With B2GP-PLYP-D3(BJ)//ωB97X-D3(BJ), we obtain for Se(NCO)⁻ formation through loss of neutral NCO in DEA to gaseous Se(NCO)2 (remark: not checked against measurements) a thermochemical threshold energy at 0 K of -0.01 eV.
Calculations on the gas-phase ion-pair formation e⁻ + In(EtCp)Me2 → In(EtCp)Me⁺ + CH3⁻ + e⁻ with B2GP-PLYP-D3(BJ)//ωB97X-D3(BJ) (remark: not checked against measurements) yield a thermochemical threshold energy at 0 K of 8.19 eV.
With ωB97M-V//ωB97X-D3(BJ), we obtain for the gas-phase dissociative electron attachment e⁻ + Ge(OH)(dmap) → Ge(dmap)⁻ (rearranged) + OH (dmap: 1-dimethylamino-2-propoxo) (remark: not checked against measurements) a thermochemical threshold energy at 0 K of 4.40 eV.
With ωB97M-V//ωB97X-D3(BJ), we obtain for the gas-phase dissociative electron attachment e⁻ + GeH2(py) → GeH2⁻ + pyridine (py: pyridine) (remark: not checked against measurements) a thermochemical threshold energy at 0 K of 0.00 eV.
Calculations on the gas-phase dissociative electron attachment e⁻ + SiCl2(py) → SiCl2⁻ + pyridine (py: pyridine) with r2SCAN-D4//ωB97X-D3(BJ) (remark: not checked against measurements) yield a thermochemical threshold energy at 0 K of -0.27 eV.
Calculations on dissociative electron capture by gaseous BHBr to give BBr⁻ and atomic hydrogen with ωB97M-V//ωB97X-D3(BJ) (remark: not checked against measurements) yield a thermochemical threshold energy at 0 K of 2.55 eV.
Calculations on the gas-phase dissociative ionization e⁻ + tBuOH → (CH3)2COH⁺ + CH3 + 2 e⁻ (parent molecule: tert-butanol) with ωB97M-V//ωB97X-D3(BJ) yield a thermochemical threshold energy at 0 K of 9.66 eV.
Calculations on the gas-phase dissociative ionization e⁻ + SnH2(tBu) → SnH(tBu) + H⁺ + 2 e⁻ with PBE0-D3(BJ)//ωB97X-D3(BJ) (remark: not checked against measurements) yield a thermochemical threshold energy at 0 K of 15.68 eV.
Calculations on the gas-phase ion-pair formation e⁻ + SiCl3(OPh) → SiCl3⁻ + OPh⁺ + e⁻ with B2GP-PLYP-D3(BJ)//ωB97X-D3(BJ) (remark: not checked against measurements) yield a thermochemical threshold energy at 0 K of 9.92 eV.
With r2SCAN-D4//ωB97X-D3(BJ), we obtain for the electron-induced cleavage of a free GaH3(CO) molecule into neutral GaH3, the CO⁺ fragment ion and 2 outgoing electrons (remark: not checked against measurements) a thermochemical threshold energy at 0 K of 14.25 eV.
With CCSD(T)//ωB97X-D3(BJ), we obtain for the gas-phase dissociative ionization e⁻ + CF2Cl → CFCl⁺ + F + 2 e⁻ (remark: not checked against measurements) a thermochemical threshold energy at 0 K of 14.05 eV.
With ωB97M-V//ωB97X-D3(BJ), we obtain for the gas-phase dissociative electron attachment e⁻ + Ru(allyl)(CO)3 → Ru(allyl)(CO)2⁻ + CO (remark: not checked against measurements) a thermochemical threshold energy at 0 K of -0.54 eV.
With B2GP-PLYP-D3(BJ)//ωB97X-D3(BJ), we obtain for the formation of the In(SH)⁺/SH⁻ ion pair in electron collisions with free In(SH)2 molecules (remark: not checked against measurements) a thermochemical threshold energy at 0 K of 7.67 eV.
Calculations on the polar dissociation of an isolated WOBr4 molecule to WOBr3⁺ and Br⁻ by electron impact with B2GP-PLYP-D3(BJ)//ωB97X-D3(BJ) (remark: not checked against measurements) yield a thermochemical threshold energy at 0 K of 6.63 eV.
Calculations on electron-impact dissociative attachment of WOF4(AsH3) gas forming WOF3(AsH3) and F⁻ with PBE0-D3(BJ)//ωB97X-D3(BJ) (remark: not checked against measurements) yield a thermochemical threshold energy at 0 K of 1.80 eV.
With PBE0-D3(BJ)//ωB97X-D3(BJ), we obtain for electron-impact dissociative attachment of AlCl(AsH3) gas forming Al(AsH3) and Cl⁻ (remark: not checked against measurements) a thermochemical threshold energy at 0 K of 1.38 eV.
With PBE0-D3(BJ)//ωB97X-D3(BJ), we obtain for Ir(C2H4)⁻ formation through loss of neutral C2H4 in DEA to gaseous Ir(C2H4)2 (remark: not checked against measurements; a ground state's spin is unsure) a thermochemical threshold energy at 0 K of 1.72 eV.
With ωB97M-V//ωB97X-D3(BJ), we obtain for electron-impact dissociative attachment of GaH(OH)2 gas forming Ga(OH)2 and H⁻ (remark: not checked against measurements) a thermochemical threshold energy at 0 K of 2.61 eV.
Calculations on gas-phase dissociative attachment (e + Si(SiH3)Cl2 → SiH3⁻ + SiCl2) with r2SCAN-D4//ωB97X-D3(BJ) (remark: not checked against measurements) yield a thermochemical threshold energy at 0 K of 0.41 eV.
Calculations on the gas-phase dissociative ionization e⁻ + MoOCl(OtBu) → MoO(OtBu) + Cl⁺ + 2 e⁻ with r2SCAN-D4//ωB97X-D3(BJ) (remark: not checked against measurements) yield a thermochemical threshold energy at 0 K of 17.41 eV.
Calculations on dissociative electron capture by gaseous SiCl2I to give SiClI⁻ and atomic chlorine with B2GP-PLYP-D3(BJ)//ωB97X-D3(BJ) (remark: not checked against measurements) yield a thermochemical threshold energy at 0 K of 1.42 eV.
Calculations on electron-impact dissociative attachment of YCl3(CO) gas forming YCl2(CO) and Cl⁻ with ωB97M-V//ωB97X-D3(BJ) (remark: not checked against measurements) yield a thermochemical threshold energy at 0 K of 1.55 eV.
With ωB97M-V//ωB97X-D3(BJ), we obtain for the gas-phase ion-pair formation e⁻ + InMe2Et → InMeEt⁺ + CH3⁻ + e⁻ (remark: not checked against measurements) a thermochemical threshold energy at 0 K of 8.41 eV.
With B2GP-PLYP-D3(BJ)//ωB97X-D3(BJ), we obtain for the electron-induced cleavage of a free ZrCl2(NH2) molecule into neutral ZrCl2, the NH2⁺ fragment ion and 2 outgoing electrons (remark: not checked against measurements) a thermochemical threshold energy at 0 K of 15.64 eV.
Calculations on the gas-phase dissociative ionization e⁻ + ZnMe(NEt2) → ZnMe⁺ + NEt2 + 2 e⁻ with r2SCAN-D4//ωB97X-D3(BJ) (remark: not checked against measurements) yield a thermochemical threshold energy at 0 K of 10.32 eV.
With ωB97M-V//ωB97X-D3(BJ), we obtain for electron-impact dissociative attachment of SiOF2 gas forming SiF2 and O⁻ (remark: not checked against measurements) a thermochemical threshold energy at 0 K of 3.62 eV.
With CCSD(T)//ωB97X-D3(BJ), we obtain for the gas-phase dissociative electron attachment e⁻ + AsHEt → AsEt⁻ + H (remark: not checked against measurements) a thermochemical threshold energy at 0 K of 2.07 eV.
Calculations on the polar dissociation of an isolated CH2FCHF2 molecule to CHF2CHF⁺ and H⁻ by electron impact (parent molecule: 1,1,2-trifluoroethane) with ωB97M-V//ωB97X-D3(BJ) (remark: not checked against measurements) yield a thermochemical threshold energy at 0 K of 12.68 eV.
Calculations on the gas-phase dissociative electron attachment e⁻ + GeMe3(OAc) → GeMe3 + OAc⁻ with r2SCAN-D4//ωB97X-D3(BJ) (remark: not checked against measurements) yield a thermochemical threshold energy at 0 K of 1.17 eV.
Calculations on the gas-phase dissociative ionization e⁻ + ZnMeEt → ZnEt + CH3⁺ + 2 e⁻ with PBE0-D3(BJ)//ωB97X-D3(BJ) (remark: not checked against measurements) yield a thermochemical threshold energy at 0 K of 12.96 eV.
Calculations on the gas-phase ion-pair formation e⁻ + SnHBr2 → SnHBr⁺ + Br⁻ + e⁻ with PBE0-D3(BJ)//ωB97X-D3(BJ) (remark: not checked against measurements) yield a thermochemical threshold energy at 0 K of 7.62 eV.
Calculations on the gas-phase dissociative ionization e⁻ + MnMe(CO)2 → MnMe(CO)⁺ + CO + 2 e⁻ with ωB97M-V//ωB97X-D3(BJ) (remark: not checked against measurements) yield a thermochemical threshold energy at 0 K of 7.02 eV.